According to RPBE, Cu substituting for Si at the coincidence interface of tetragonal WSi2(110) with Ta-terminated WC-type TaN(0001) (solute coverage 1 atom per 0.71 nm², 4:9 coincidence cell, 0.2° rotation, TaN strained 3.1% and 2.3%) (remark: not checked against measurements; an idealized interface, with no sites tried inside the TaN) has a lowest segregation energy, referenced to a substitutional site in bulk WSi2 (negative values favour segregation) of -0.55 eV.
At the r2SCAN level, Cu substituting for Si at the tetragonal WSi2(110)/Ti-terminated TiN(111) coincidence interface (solute coverage 1 atom per 0.71 nm², 4:9 coincidence cell, 0.2° rotation, TiN strained 1.2% and 0.4%) (remark: not checked against measurements; an idealized interface, with no sites tried inside the TiN) shows a lowest segregation energy, referenced to a substitutional site in bulk WSi2 (negative values favour segregation) of -0.04 eV.
At the r2SCAN level, Cu substituting for Si at the (114)[1-10] symmetric tilt grain boundary in C11b WSi2 (substituting for Si 0.2 Å from the boundary plane, one solute atom per 0.82 nm²) (remark: not checked against measurements) shows a solute binding energy relative to a substitutional site in bulk WSi2, negative if bound of -0.94 eV.